Computed values

crystal & symmetry & functional & average phonon frequency of the Tl atoms [cm⁻¹] & average phonon frequency of the Pd atoms [cm⁻¹] & average phonon frequency of the F atoms [cm⁻¹] \\
\hline
TlPdF$_3$ & Pm$\bar{3}$m, No. 221 & r2SCAN & 40 & 174 & 217 \\